DFT results

| Crystal | Symmetry | Functional | Remark | Result |
|---|---|---|---|---|
| tetragonal LaRhZnSi2 | I-4m2 | r²SCAN | - | magnetization M 0.00 μB/atom |
| tetragonal Nd4Si2O7Se3 | I41/amd | HSE | 4f levels left out | theoretical minimum direct energy gap 3.26 eV |